When lithium magnesium aluminum oxide (LiMgAlO3) [Imm2] is calculated with hybrid DFT (HSE06), the calculated band gap E_g is 7.04 eV.

When the K-Ba-Zn-Sn compound K2Ba4Zn5Sn29 [R3m] is calculated with hybrid DFT (HSE06), the calculated band gap E_g is 0.09 eV.

We ran hybrid DFT (HSE06) on potassium manganese vanadium oxide (K2MnV2O7) [P42/mnm] and found that its calculated band gap E_g is 3.57 eV.

We ran hybrid DFT (HSE06) on titanium tungsten oxide (Ti5WO13) [P-1] and found that its calculated band gap E_g is 3.79 eV.

When cesium mercury gallium telluride (CsHgGaTe3) [C2/c] is calculated with hybrid DFT (HSE06), the calculated band gap E_g is 1.70 eV.

When Bi2O3 [P-421c] is calculated with hybrid DFT (HSE06), the calculated band gap E_g is 2.68 eV. When it is measured, the band gap is 2.58 eV (β, indirect).

When ThCr2Si2-type ScCo2Si2 is calculated with DFT (r2SCAN), the calculated band gap E_g is 0.00 eV.

We ran hybrid DFT (HSE06) on Ba12CoHf10NbO36 [R3m] and found that its calculated band gap E_g is 3.68 eV.

When copper silver phosphide (Cu3AgP8) [P1] is calculated with hybrid DFT (HSE06), the calculated band gap E_g is 1.41 eV.

We ran hybrid DFT (HSE06) on Li2BeGeS4 [Pna21] and found that its calculated band gap E_g is 3.71 eV.

When GeSe2 [P21/c] is calculated with HSE06 with spin-orbit coupling, the calculated band gap E_g is 2.02 eV. Experimentally, GeSe2 (amorphous) has an optical gap of 2.24 eV (298 K, approximate).

We ran hybrid DFT (HSE06) on TiSi2O6 [C2] and found that its calculated band gap E_g is 6.13 eV.